Relaxed structures from a DFT study of these cases:
- a Si dangling bond (backed by three N) with added H near the interface of Si3N4 on the polar faces of GaN
- a Si dangling bond (backed by three N) near the interface of Si3N4 on the polar faces of GaN

They can include metastable forms and reference structures, such as a clean host or a free molecule. Learned potentials proposed many of the starting structures, and made any amorphous part.

A periodic cell (Ga75H21N146Si50), relaxed in r2SCAN:
292
Lattice="11.4786 0 0 -0.4415 11.4701 0 -0.2932 -0.2245 23.9293" pbc="T T T"
N 10.165 1.222 0.448
N 0.047 6.618 0.556
N 9.19 4.386 0.698
N 1.684 0.421 0.837
N 7.005 1.943 0.782
N 3.836 2.707 0.838
N 0.769 3.559 0.842
N 6.148 4.963 0.768
N 2.167 8.848 0.83
N 10.542 9.623 0.761
N 4.29 11.086 0.776
N 3.064 5.767 0.86
N 8.313 7.342 0.916
N 5.265 8.067 0.881
N 7.428 10.376 0.976
Ga 8.742 2.487 1.267
Ga 10.148 7.822 1.344
Ga 9.238 10.967 1.312
Ga 6.529 0.25 1.43
Ga 0.41 1.673 1.363
Ga 5.696 3.151 1.399
Ga 10.959 4.862 1.429
Ga 4.761 6.245 1.408
Ga 1.798 7.021 1.375
Ga 0.852 10.175 1.402
Ga 3.368 0.899 1.457
Ga 2.59 4.08 1.47
Ga 7.854 5.544 1.471
Ga 3.919 9.329 1.485
Ga 6.998 8.595 1.551
N 0.363 1.734 3.337
N 8.802 2.494 3.271
N 10.974 4.824 3.344
N 10.113 7.84 3.299
N 9.226 10.927 3.283
N 6.54 0.183 3.382
N 3.478 0.94 3.404
N 5.662 3.247 3.359
N 2.578 3.996 3.409
N 7.884 5.541 3.384
N 4.823 6.306 3.377
N 1.702 7.082 3.353
N 3.917 9.355 3.403
N 0.821 10.115 3.364
N 7.009 8.602 3.451
Ga 1.688 0.445 3.995
Ga 10.099 1.227 3.992
Ga 7.016 1.982 3.958
Ga 3.909 2.727 4.028
Ga 0.812 3.502 4.004
Ga 9.219 4.258 3.988
Ga 6.108 5.018 4.018
Ga 3.034 5.799 3.988
Ga -0.043 6.595 4.018
Ga 8.359 7.327 4.016
Ga 2.131 8.854 4.024
Ga 10.537 9.639 3.976
Ga 7.461 10.417 4.001
Ga 5.235 8.073 4.054
Ga 4.351 11.149 4.05
N 7.015 1.98 5.925
N 9.224 4.268 5.933
N 3.031 5.8 5.947
N 10.536 9.642 5.931
N 7.462 10.409 5.949
N 1.695 0.452 5.961
N 10.101 1.216 5.95
N 3.91 2.738 5.975
N 0.819 3.504 5.954
N 6.123 5.026 5.956
N -0.057 6.579 5.96
N 8.353 7.34 5.953
N 5.235 8.09 5.984
N 2.139 8.871 5.967
N 4.351 11.154 5.992
Ga 6.567 0.203 6.599
Ga 3.455 0.961 6.623
Ga 0.388 1.726 6.628
Ga 8.771 2.485 6.585
Ga 5.681 3.238 6.593
Ga 2.587 4.019 6.605
Ga 10.99 4.784 6.593
Ga 7.892 5.547 6.563
Ga 4.793 6.294 6.601
Ga 1.723 7.081 6.597
Ga 10.113 7.873 6.603
Ga 7.011 8.62 6.575
Ga 3.903 9.366 6.612
Ga 0.818 10.145 6.623
Ga 9.223 10.905 6.61
N 8.77 2.494 8.533
N 5.675 3.237 8.54
N 11.005 4.788 8.539
N 7.89 5.562 8.496
N 4.798 6.287 8.543
N 1.732 7.087 8.534
N 10.123 7.902 8.547
N 7.006 8.626 8.514
N 3.901 9.355 8.547
N 6.556 0.194 8.556
N 3.454 0.967 8.575
N 0.399 1.726 8.595
N 2.588 4.018 8.56
N 0.828 10.145 8.59
N 9.224 10.907 8.565
Ga 9.218 4.299 9.126
Ga -0.039 6.598 9.139
Ga 8.345 7.353 9.116
Ga 5.242 8.081 9.141
Ga 10.096 1.225 9.197
Ga 7.003 1.981 9.187
Ga 3.908 2.749 9.223
Ga 0.845 3.512 9.247
Ga 6.138 5.017 9.159
Ga 3.025 5.799 9.207
Ga 2.145 8.857 9.23
Ga 7.452 10.397 9.188
Ga 4.325 11.139 9.176
Ga 1.716 0.439 9.287
Ga 10.557 9.68 9.286
N 9.216 4.34 11.045
N 8.359 7.379 11.024
N 10.075 1.242 11.133
N 7.004 1.972 11.149
N 6.152 4.989 11.107
N -0.036 6.632 11.054
N 5.254 8.049 11.072
N 4.282 11.095 11.107
N 3.907 2.759 11.176
N 0.842 3.526 11.241
N 3.02 5.802 11.151
N 2.159 8.833 11.186
N 7.436 10.399 11.152
N 1.724 0.425 11.263
N 10.566 9.745 11.312
Ga 6.481 0.169 11.702
Ga 8.787 2.566 11.696
Ga 10.977 4.869 11.657
Ga 7.887 5.623 11.706
Ga 4.812 6.257 11.716
Ga 10.112 7.895 11.718
Ga 7.009 8.587 11.695
Ga 5.678 3.224 11.783
Ga 1.692 7.051 11.832
Ga 3.946 9.286 11.762
Ga 3.494 0.964 11.869
Ga 0.362 1.71 11.857
Ga 2.616 4.054 11.937
Ga 9.135 11 11.869
Ga 0.942 10.103 12.022
H 3.72 1.121 13.446
H 0.228 1.519 13.394
N 6.099 0.043 13.526
N 8.972 2.947 13.544
N 10.818 5.198 13.588
N 8.105 5.768 13.611
N 5.026 6.111 13.61
N 10.027 7.812 13.604
N 7.002 8.27 13.571
N 4.082 8.688 13.749
N 2.955 4.29 13.812
N 1.427 7.127 13.756
N 9.028 -0.004 13.926
N 5.58 3.15 13.875
H 0.006 4.531 14.007
N 1.586 9.812 13.977
H 6.552 3.399 14.097
Si 9.171 4.57 14.073
Si 8.427 7.414 14.12
H 4.285 9.623 14.138
Si 5.522 7.616 14.211
Si -0.199 6.839 14.273
Si 4.559 4.667 14.371
H 0.473 2.654 14.473
Si 2.416 8.332 14.501
H 9.311 10.955 14.479
Si 5.603 1.347 14.585
Si 6.95 11.191 14.594
Si 8.846 1.716 14.712
N 0.564 3.401 15.166
N 7.264 1.387 15.276
Si 2.184 3.919 15.286
Si 0.909 10.592 15.272
N 1.517 0.801 15.53
N 9.212 4.321 15.74
N 10.684 10.62 15.701
N 8.505 7.853 15.797
N 4.655 0.457 15.904
N 10.104 1.828 15.915
N 3.372 2.743 15.857
N 5.738 7.65 15.914
N 6.544 10.168 15.852
N -0.384 6.793 16.027
N 4.705 4.846 16.106
Si 10.62 3.454 16.176
N 2.861 8.036 16.191
Si -0.111 0.782 16.303
Si 3.024 1.18 16.288
H 9.044 5.11 16.35
N 1.959 5.262 16.425
Si 7.104 8.62 16.424
Si 9.786 7.596 16.898
Si 4.45 7.926 16.946
N 1.317 10.023 16.915
Si 5.289 10.849 16.904
H 6.418 2.055 17.047
Si 4.537 3.348 16.993
Si 3.457 5.416 17.236
Si 0.495 5.752 17.161
Si -0.339 10.176 17.323
N 11.063 4.205 17.62
Si 2.545 9.151 17.606
N 4.281 9.57 17.577
N 5.698 2.352 17.714
H 6.76 6.024 17.784
N 2.594 1.364 17.938
N -0.169 0.287 18.03
N 10.343 8.892 17.97
N 9.373 6.446 18.095
N 7.323 8.767 18.051
N 6.864 0.08 18.168
N 3.5 4.006 18.212
N 4.087 6.712 18.16
H 2.059 0.617 18.354
H 8.733 2.112 18.642
N 0.595 6.73 18.612
Si 7.866 6.003 18.738
Si 7.352 10.227 18.831
Si 2.649 2.747 18.941
Si 10.025 3.874 19.041
Si 5.942 1.244 19.121
N 9.62 2.182 19.138
N 8.32 4.407 19.265
Si 10.321 0.649 19.436
Si 10.544 6.499 19.366
N 2.122 8.836 19.352
Si 10.079 9.282 19.648
N 8.936 10.636 19.589
N 4.925 -0.033 19.925
N 1.245 3.022 19.948
Si 4.292 6.263 19.879
Si 1.609 7.25 19.951
N 10.882 4.967 20.087
N 3.732 2.342 20.183
N 5.427 4.878 20.19
N 2.552 5.833 20.278
N 7.503 6.681 20.299
N 6.514 9.757 20.271
N 6.379 2.452 20.353
Si 7.11 4.025 20.404
N 9.885 7.756 20.356
N 2.106 0.317 20.492
N 4.875 7.84 20.538
Si 1.094 4.644 20.601
Si 6.556 8.023 20.64
N -0.052 9.863 20.62
Si 1.686 10.061 20.577
Si 3.731 0.765 20.787
Si 4.891 3.348 20.766
Si 4.704 9.792 20.754
Si 1.105 1.6 21.042
H -0.402 10.694 21.114
N 10.97 0.918 21.151
Si 8.724 7.189 21.443
H 0.176 8.227 21.545
N 0.71 7.359 21.585
N 3.094 9.898 21.675
Si 7.129 10.204 21.846
N 7.697 8.49 22.053
N 8.363 0.263 22.21
N 7.385 4.258 22.167
N 0.776 4.814 22.322
N 4.535 3.624 22.434
N 9.573 5.987 22.407
N 5.473 10.221 22.381
N 4.039 0.945 22.468
Si 9.826 1.248 22.511
N 1.662 2.292 22.533
N 10.13 3.015 22.535
H 5.547 6.097 22.582
H 7.623 0.754 22.741
Si -0.128 6.223 22.669
Si 8.974 4.347 22.853
Si 5.815 4.69 22.945
Si 3.415 2.413 23.042
Si 0.386 3.342 23.049
Si 3.994 10.844 22.954
H 1.926 8.619 23.737
H 10.299 9.425 23.671
H 7.925 7.207 23.833
H 5.002 7.889 23.789
H 6.955 10.042 23.917
